Simulation summary

compound, symmetry, functional, remark, formation enthalpy [eV atom⁻¹]
MgSnO₂, P4₂mc, r2SCAN+D3(BJ)-ATM, -, -1.91
Rb₃FeTi₇O₁₇, Cm, PBE+U, -, -3.14
InAl₃P₂As₂, P3m1, GGA-PBEsol, -, -0.39
HfTa₃Nb₂N₆, P3m1, r2SCAN+SOC, doubtful: it includes the strain energy of another functional's geometry, -1.16